Calculated properties

formula & functional & d_reactant(Hf-S), leaving ligand [Å] & total bond order to the leaving ligand (Wiberg-Mayer analysis) & k_rel (relaxed force constant) of the bond undergoing dissociation [N/m] & Bader fragment charge of the leaving ligand before dissociation [e] & vertical electronic dissociation energy (unrelaxed fragments) [kJ mol⁻¹] \\
\hline
the gas-phase reaction HfCl3(SMe) → HfCl3 + SMe & PBE0-D3(BJ) & 2.370 & 1.12 & 237 & -0.48 & 402 \\
gas-phase reaction Hf(OMe)4(SMe2) → Hf(OMe)4 + Me2S & PBE0-D3(BJ) & 2.875 & 0.27 & 35 & 0.06 & 74 \\